Calculated properties

[r²SCAN+U+rVV10] elpasolite Cs2KCrF6 (remark: the magnetic order is undecided): max. atomic moment = 2.41 μB, magnetization = 0.20 T, min(E_non-FM) − EFM = 0.0 meV per magnetic atom
[r2SCAN meta-GGA] Hf2ReCu (#225): ρ = 14.68 g/cm³, E_coh = 6.34 eV atom⁻¹, density of states at the Fermi energy = 0.59 per eV per atom
[r2SCAN meta-GGA] Zn2Ni3Co2Se7 (#5): ρ = 5.51 g/cm³, E_coh = 3.56 eV atom⁻¹
[r2SCAN meta-GGA] RbKSiF6 (#186): heat of formation = -3.42 eV atom⁻¹